DFT results

O₆PtRuSr₂ (space group C2/m) by r2SCAN => elastic stiffness C46 3.2 GPa